Computed values

We ran transition-state theory on ωB97M-V//r2SCAN+rVV10 on the reaction HfCl4 → HfCl3* + Cl* at a full inhibitor layer of 1,3-dimethylimidazol-2-ylidene (bound by IMe + H* → C5H9N2*; 0.8 per nm²) on amorphous HfO2 film surface with an areal OH density of 6.7/nm² (1.19 nm² cell, gas at 10 Pa) (remark: not checked against measurements; from a constrained structure, not a true saddle; no saddle was found; one patch of a glass that a learned potential made; with estimated vibrations) and found that its log10 of forward reaction events per site per second at 250 °C, disregarding the reverse reaction is 4.1.
When the reaction HfCl4 → HfCl3* + Cl* at a full inhibitor layer of acetone (bound by acetone → C3H5O* + ½ H2; 4.7 per nm²), less one molecule per cell, on bare W(110) (1.48 nm² cell, gas at 10 Pa) is calculated with transition-state theory on r2SCAN+rVV10 (remark: not checked against measurements; a lower path may exist; from a constrained structure, not a true saddle; no saddle was found; with estimated vibrations), the log10 of forward reaction events per site per second at 250 °C, disregarding the reverse reaction is 4.1.